DFT results

bixbyite In2O3, C(O), charge +3, spin 1/2, about C1 symmetry, nucleus: In with 5 O at 2.09 to 2.18 Å, 4.19 Å from the atom with the most spin by r²SCAN on HSE06 geometries (remark: this charge is never the stable one; the isotropic part lacks core polarization) -> ¹¹⁵In isotropic hyperfine constant 71.3 MHz, axial hyperfine parameter b for indium-115 (with A∥ = a + 2b) 1.68 MHz